First-principles data

Task: estimate the HSE06+BSE result for CsLiGeF6 (P312) (-1.5% biaxial strain in the (0001) plane).
Answer: binding energy of the first direct exciton 2.937 eV, energy of the lowest optically active exciton 6.518 eV and refractive index at 589 nm including excitonic effects 1.480

Task: estimate the HSE06+BSE result for RbYIn2Cl6 (R3).
Answer: binding energy of the first direct exciton 0.958 eV, energy of the lowest optically active exciton 3.538 eV and refractive index at 589 nm including excitonic effects 2.106

Q: What does HSE06+BSE give for SrTa2O6 (C2/m)?
A: The binding energy of the first direct exciton is 1.069 eV, the energy of the lowest optically active exciton is 4.889 eV and the refractive index at 589 nm including excitonic effects is 2.025.

Q: What does HSE06+BSE give for LiO (C2/m, no. 12) (-2.4% uniaxial strain along [010])?
A: The binding energy of the first direct exciton is 2.768 eV and the energy of the lowest optically active exciton is 4.215 eV.

Task: estimate the HSE06+BSE result for HCl (Cmc21) (at 1 GPa).
Answer: binding energy of the first direct exciton 1.978 eV, energy of the lowest optically active exciton 6.282 eV and refractive index at 589 nm including excitonic effects 1.736

Task: estimate the HSE06+BSE result for ZrIn$_2$Cl$_6$ (P-3m1, no. 164).
Answer: binding energy of the first direct exciton 0.760 eV and refractive index at 589 nm including excitonic effects 2.348

Task: estimate the G0W0+BSE result for Li$_2$HOCl (P4mm, no. 99).
Answer: binding energy of the first direct exciton 0.987 eV, energy of the lowest optically active exciton 8.082 eV and refractive index at 589 nm including excitonic effects 1.679

Task: estimate the G0W0+BSE result for Ca$_2$SrTeO$_6$ (R-3, no. 148).
Answer: binding energy of the first direct exciton 1.611 eV, energy of the lowest optically active exciton 6.038 eV and refractive index at 589 nm including excitonic effects 1.796

Task: estimate the HSE06+BSE result for HfCaO$_3$ (R3c, no. 161).
Answer: binding energy of the first direct exciton 0.610 eV, energy of the lowest optically active exciton 5.985 eV and refractive index at 589 nm including excitonic effects 2.086

Task: estimate the HSE06+BSE result for K2CaH3F (Immm).
Answer: binding energy of the first direct exciton 1.169 eV, energy of the lowest optically active exciton 3.340 eV and refractive index at 589 nm including excitonic effects 1.877

Task: estimate the HSE06+BSE result for WO$_2$Cl$_2$ (Pmc2$_1$, no. 26).
Answer: binding energy of the first direct exciton 0.979 eV and energy of the lowest optically active exciton 2.640 eV

Q: What does HSE06+BSE give for MgH4O2I2 (C2/m)?
A: The binding energy of the first direct exciton is 0.559 eV, the energy of the lowest optically active exciton is 4.576 eV and the refractive index at 589 nm including excitonic effects is 1.899.